{"compound": "monoclinic Ga1 In1 O4 Zn1", "space_group": "#10", "system": "gallium-site vacancy, Ga and Zn ordered in rows, charge 0, spin 1/2, about C1 symmetry, nucleus: O with 1 O at 1.32 Å and 2 Zn at 2.11 to 2.15 Å, 1.32 Å from the atom with the most spin", "method": "DD-PBE0 on HSE06 geometries", "remark": "the state is in doubt", "¹⁷O A_iso [MHz]": -45.0, "anisotropic ¹⁷O hyperfine coupling constant b (A∥ = a + 2b) [MHz]": -72.4, "e²qQ/h for ¹⁷O [MHz]": -13.9, "Voronoi atomic spin population ρ [electrons]": 0.408}
{"compound": "α-quartz SiO₂", "space_group": "#154", "system": "zirconium–vacancy defect pair (Zr_Si–V_O), charge -1, spin 1/2, about C1 symmetry, nucleus: O with 2 Si at 1.60 to 1.62 Å, 3.63 Å from the atom with the most spin", "method": "DD-PBE0 on HSE06 geometries", "¹⁷O A_iso [MHz]": -5.52, "anisotropic ¹⁷O hyperfine coupling constant b (A∥ = a + 2b) [MHz]": -0.73, "e²qQ/h for ¹⁷O [MHz]": -5.47, "Voronoi atomic spin population ρ [electrons]": 0.021}